With B3LYP-D4/C-PCM, we obtain for the first activated complex in the rupture of the Al-N bond of the AlN model cluster Al(NH2)2(NH3)-NHAl(NH2)2(NH3) by the combined action of HF and H3O⁺ in aqueous medium (3 further explicit waters, etchant at 1 mol/L, its parts already together, a path on which the metal first binds the new group; at this point: Al-F forms) a Al-N distance (bond to the leaving group) of 1.951 Å, a magnitude of the imaginary frequency of 109 cm-1, a Al-F distance (forming bond) of 2.866 Å and an angle between the forming bond and the bond to the leaving group of 86 degrees. Calculations on the first intermediate in the aqueous cleavage of the Al-N bond of Al(NH2)2(NH3)-NHAl(NH2)2(NH3) (a cluster model of AlN) by F⁻ (3 further explicit waters, etchant at 1 mol/L, a path on which the metal first binds the new group; at this point: with the bond whole and a new group other than water on the metal) with B3LYP-D4/C-PCM yield a Al-N distance (bond to the leaving group) of 1.950 Å, a Al-F distance (new bond) of 1.849 Å and an angle between the new bond and the bond to the leaving group of 90 degrees. Calculations on Int2 (AlCl2(H2O)-NH2 + H3PO4, Al–N cleavage, AlN cluster model, aq.) (3 further explicit waters, etchant at 1 mol/L, a path on which the metal first binds the new group; at this point: with the bond whole and a new group other than water on the metal) with B3LYP-D4/C-PCM yield a Al-N distance (bond to the leaving group) of 2.020 Å. With B3LYP-D4/C-PCM, we obtain for the first transition state for oxidising the Al-N bond of the cluster AlCl2(H2O)-NH2 (modelling AlN) with Br2 in water (3 further explicit waters, etchant at 1 mol/L, multistep oxidation; at this point: N-Br forms) a Al-N distance (bond to the leaving group) of 1.885 Å and a magnitude of the imaginary frequency of 51 cm-1.